Q: What does r2SCAN give for Zn2ScAsO6 (C2/c)?
A: The mean Bader charge (Zn) is 1.35 e, the mean Bader charge (Sc) is 2.10 e, the mean Bader charge (As) is 2.86 e and the mean Bader charge (O) is -1.28 e.

Task: estimate the r2SCAN result for SrO2 (C2/c).
Answer: mean Bader charge (Sr) 1.63 e and mean Bader charge (O) -0.81 e